| formula | space group | system | theory | result | measured |
|---|---|---|---|---|---|
| Ca3Ir2Ga2 | Pbcm | - | r²SCAN | density ρ 6.95 g cm⁻³; energy relative to competing phases -13 meV/atom; crystal binding energy relative to isolated atoms 4.39 eV per atom; total DOS at the Fermi energy 0.38 per eV per atom | - |
| BaGa2SiS6 | P1 | (010) surface | r²SCAN | γ_surf 0.4 J m⁻² | - |
| rock-salt SrO | Fm-3m | - | r²SCAN+rVV10 | B_0 97 GPa | bulk modulus 89.28 GPa (298 K, isothermal) |
| TiCuGe | Pnma | - | r²SCAN | net magnetic moment μ 0.0 μ_B/atom | - |